DFT results

Crystal	Case	Theory	Remark	Effective correlation energy U_eff at charge state +1 [eV]	Effective correlation energy U_eff at charge state 0 [eV]	Effective correlation energy U_eff at charge state -1 [eV]
near-interface V_C at the polar faces of 4H-SiC under nitrided SiO2	6.4 Å into the 4H-SiC from interface 1, the Si face, (0001), of 4H-SiC against nitrided SiO2, at a site bonded to 4 Si	r2SCAN meta-GGA	one site in one model; the same calculation in HSE06 missed its lab check	0.21	1.04	0.16